Calculated properties

Q: What does r2SCAN+SOC give for electrons as charge carriers in Na5H7Se4O18 (space group No. 2)?
A: The Seebeck coefficient at 600 K and a carrier concentration of 1e+18 cm⁻³ is -518 μV K⁻¹, the Seebeck coefficient at 600 K and a carrier concentration of 1e+19 cm⁻³ is -322 μV K⁻¹, the Seebeck coefficient at 600 K and a carrier concentration of 1e+20 cm⁻³ is -143 μV K⁻¹ and the Seebeck coefficient at 600 K and a carrier concentration of 1e+21 cm⁻³ is -32 μV K⁻¹.

Task: estimate the HSE06+SOC result for electrons as charge carriers in Cs3(B12H12)Cl (space group No. 166).
Answer: Seebeck coefficient at 600 K and a carrier concentration of 1e+18 cm⁻³ -481 μV K⁻¹, Seebeck coefficient at 600 K and a carrier concentration of 1e+19 cm⁻³ -287 μV K⁻¹ and Seebeck coefficient at 600 K and a carrier concentration of 1e+20 cm⁻³ -128 μV K⁻¹

Q: What does r2SCAN+SOC give for p-type conduction in SiAsS3 (space group No. 12)?
A: The Seebeck coefficient at 600 K and a carrier concentration of 1e+18 cm⁻³ is 697 μV K⁻¹, the Seebeck coefficient at 600 K and a carrier concentration of 1e+19 cm⁻³ is 499 μV K⁻¹, the Seebeck coefficient at 600 K and a carrier concentration of 1e+20 cm⁻³ is 302 μV K⁻¹ and the Seebeck coefficient at 600 K and a carrier concentration of 1e+21 cm⁻³ is 115 μV K⁻¹.

Q: What does r2SCAN+SOC give for p-type conduction in NaCl-type TbP (remark: The undoped crystal's own electrons and holes change the coefficient by 10 μV/K or more up to 10²⁰ per cm³ at 300 K, up to 10²¹ at 600 K and up to 10²¹ at 900 K, and the second set's often at heavier doping and lower temperature too. Those values, of which some even have their sign reversed, hang on the overlap, and on giving electrons and holes the same relaxation time. r2SCAN can close a real gap. In the DFT code and without spin-orbit coupling, HSE06 gives these bands no gap)?
A: The Seebeck coefficient at 600 K and a carrier concentration of 1e+18 cm⁻³ is -8 μV K⁻¹, the Seebeck coefficient at 600 K and a carrier concentration of 1e+19 cm⁻³ is -8 μV K⁻¹, the Seebeck coefficient at 600 K and a carrier concentration of 1e+20 cm⁻³ is -5 μV K⁻¹ and the Seebeck coefficient at 600 K and a carrier concentration of 1e+21 cm⁻³ is 22 μV K⁻¹.

Task: estimate the r2SCAN+SOC result for p-type conduction in Li2TaNbO6 (space group No. 99).
Answer: Seebeck coefficient at 600 K and a carrier concentration of 1e+18 cm⁻³ 785 μV K⁻¹, Seebeck coefficient at 600 K and a carrier concentration of 1e+19 cm⁻³ 586 μV K⁻¹, Seebeck coefficient at 600 K and a carrier concentration of 1e+20 cm⁻³ 388 μV K⁻¹ and Seebeck coefficient at 600 K and a carrier concentration of 1e+21 cm⁻³ 191 μV K⁻¹

Q: What does HSE06+SOC give for electrons as charge carriers in wurtzite-stannite Ag2ZnGeS4?
A: The Seebeck coefficient at 600 K and a carrier concentration of 1e+18 cm⁻³ is -385 μV K⁻¹, the Seebeck coefficient at 600 K and a carrier concentration of 1e+19 cm⁻³ is -197 μV K⁻¹ and the Seebeck coefficient at 600 K and a carrier concentration of 1e+20 cm⁻³ is -65 μV K⁻¹.

Q: What does r2SCAN+U+SOC give for p-type conduction in CdI2-type NiO2 (remark: The undoped crystal's own electrons and holes change the coefficient by 10 μV/K or more up to 10¹⁸ per cm³ at 900 K, and the second set's often at heavier doping and lower temperature too. Those values hang on the gap, and on giving electrons and holes the same relaxation time. HSE06 gives these bands a gap of 2.48 eV)?
A: The Seebeck coefficient at 600 K and a carrier concentration of 1e+18 cm⁻³ is 848 μV K⁻¹, the Seebeck coefficient at 600 K and a carrier concentration of 1e+19 cm⁻³ is 650 μV K⁻¹, the Seebeck coefficient at 600 K and a carrier concentration of 1e+20 cm⁻³ is 452 μV K⁻¹ and the Seebeck coefficient at 600 K and a carrier concentration of 1e+21 cm⁻³ is 255 μV K⁻¹.

Task: estimate the HSE06+SOC result for electrons in BiAsSe3 (space group P21/m).
Answer: Seebeck coefficient at 600 K and a carrier concentration of 1e+18 cm⁻³ -70 μV K⁻¹, Seebeck coefficient at 600 K and a carrier concentration of 1e+19 cm⁻³ -295 μV K⁻¹, Seebeck coefficient at 600 K and a carrier concentration of 1e+20 cm⁻³ -170 μV K⁻¹ and Seebeck coefficient at 600 K and a carrier concentration of 1e+21 cm⁻³ -47 μV K⁻¹

Q: What does HSE06+SOC give for electrons as charge carriers in MoO3 (space group No. 33)?
A: The Seebeck coefficient at 600 K and a carrier concentration of 1e+18 cm⁻³ is -677 μV K⁻¹, the Seebeck coefficient at 600 K and a carrier concentration of 1e+19 cm⁻³ is -479 μV K⁻¹, the Seebeck coefficient at 600 K and a carrier concentration of 1e+20 cm⁻³ is -288 μV K⁻¹ and the Seebeck coefficient at 600 K and a carrier concentration of 1e+21 cm⁻³ is -116 μV K⁻¹.

Task: estimate the r2SCAN+SOC result for p-type conduction in CaSn(PO4)2 (space group No. 12).
Answer: Seebeck coefficient at 600 K and a carrier concentration of 1e+18 cm⁻³ 749 μV K⁻¹, Seebeck coefficient at 600 K and a carrier concentration of 1e+19 cm⁻³ 551 μV K⁻¹, Seebeck coefficient at 600 K and a carrier concentration of 1e+20 cm⁻³ 353 μV K⁻¹ and Seebeck coefficient at 600 K and a carrier concentration of 1e+21 cm⁻³ 156 μV K⁻¹

Q: What does HSE06+SOC give for p-type conduction in scheelite LuVO4?
A: The Seebeck coefficient at 600 K and a carrier concentration of 1e+18 cm⁻³ is 815 μV K⁻¹, the Seebeck coefficient at 600 K and a carrier concentration of 1e+19 cm⁻³ is 617 μV K⁻¹, the Seebeck coefficient at 600 K and a carrier concentration of 1e+20 cm⁻³ is 419 μV K⁻¹ and the Seebeck coefficient at 600 K and a carrier concentration of 1e+21 cm⁻³ is 226 μV K⁻¹.

Q: What does HSE06+SOC give for electrons as charge carriers in ZnHfF6 (space group No. 225)?
A: The Seebeck coefficient at 600 K and a carrier concentration of 1e+18 cm⁻³ is -513 μV K⁻¹, the Seebeck coefficient at 600 K and a carrier concentration of 1e+19 cm⁻³ is -316 μV K⁻¹ and the Seebeck coefficient at 600 K and a carrier concentration of 1e+20 cm⁻³ is -136 μV K⁻¹.